First-principles data

formula; symmetry; method; remark; conduction-band effective mass [m_e]
ScNbS4 (scandium niobium sulfide); P2/c; GGA-PBEsol; -; 1.06
MgCsRbBr2Cl2; I4mm; r²SCAN; -; 0.39
Ba2SrPbS4 (barium strontium lead sulfide); P2/m; GGA-PBEsol; doubtful; 0.47
Nb2S5 (niobium sulfide); P21/m; rVV10; doubtful; 0.45
ordered InP0.8As0.2; I-4m2; r²SCAN; -; 0.06
Zn2HfO4 (zinc hafnium oxide); Imma; PBEsol+U; -; 0.30
Li6SbO5I; F-43m; GGA-PBEsol; -; 0.47
Cd2HgZn3Te6 (cadmium mercury zinc telluride); P3m1; mTASK; -; 0.12